First-principles data

PBEsol run on ZrO₂ in the polar orthorhombic Pca2_1 structure with Y replacing 12.5% and Ti replacing 6.25% of the cations, charge-balanced by vacancies on 3.12% of the O sites, cell relaxed to zero stress, single Zr₂₆Y₄Ti₂O₆₂ SQS, all units switched together through Pbcm, oxygen penetrating the cation planes (remark: the same calculation in r2SCAN+rVV10 missed its lab check; the polar phase is strongly distorted; real films switch at far lower fields) finished: Ec (intrinsic, max. path slope, forward) = 15.0 MV/cm, ideal coercive field from the steepest point of the switching energy profile, backward = 20.8 MV/cm
r2SCAN run on HfO₂ in the polar orthorhombic Pca2_1 structure with La replacing 6.25% and Al replacing 6.25% of the cations, charge-balanced by vacancies on 3.12% of the O sites, unstressed, a single quasi-random Hf₂₈La₂Al₂O₆₂ supercell, uniform P reversal in which polar and spacer layers trade places (remark: the same calculation in r2SCAN+rVV10 missed its lab check; the polar phase is strongly distorted; includes an atom's hop to another site; real films switch at far lower fields) finished: Ec (intrinsic, max. path slope, forward) = 8.9 MV/cm, ideal coercive field from the steepest point of the switching energy profile, backward = 6.7 MV/cm
r2SCAN run on polar orthorhombic (Pca21) Hf₀.₅Zr₀.₅O₂ with B on 6.25% of the cation sites and compensating vacancies on 1.56% of the O sites, cell relaxed to zero stress, single Hf₁₅Zr₁₅B₂O₆₃ SQS, all units switched together through Pbcm, oxygen penetrating the cation planes (remark: the same calculation in r2SCAN+rVV10 missed its lab check; real films switch at far lower fields) finished: Ec (intrinsic, max. path slope, forward) = 32.5 MV/cm, ideal coercive field from the steepest point of the switching energy profile, backward = 20.1 MV/cm
r2SCAN+rVV10 run on polar orthorhombic (Pca21) ZrO₂ with Y on 6.25% of the cation sites and compensating vacancies on 1.56% of the O sites, zero stress, single Zr₃₀Y₂O₆₃ SQS, homogeneous polarization switching via the tetragonal phase (remark: this method missed its lab check; real films switch at far lower fields) finished: Ec (intrinsic, max. path slope, forward) = 7.6 MV/cm, ideal coercive field from the steepest point of the switching energy profile, backward = 5.6 MV/cm